First-principles data

Q: What does HSE give for monoclinic CuGa2Te3I (No. 8)?
A: The calculated VBM–CBM gap is 1.3 eV.